Calculated properties

[DFT-r2SCAN] ditantalum carbide (#164), H bound to the Ta vacancy, H coordinated by 3 Ta (remark: not checked against measurements): binding energy Eb between the vacancy and the H interstitial (zero-point vibrations omitted, positive if binding is favourable) = 0.88 eV, Eb of interstitial H to the vacancy (with ZPE, Eb > 0 for attraction) = 0.93 eV
[DFT-r2SCAN] TiSi (Pnma), H trapped at a vacancy of Si, H next to 3 Ti (remark: not checked against measurements): binding energy Eb between the vacancy and the H interstitial (zero-point vibrations omitted, positive if binding is favourable) = 1.17 eV, Eb of interstitial H to the vacancy (with ZPE, Eb > 0 for attraction) = 1.16 eV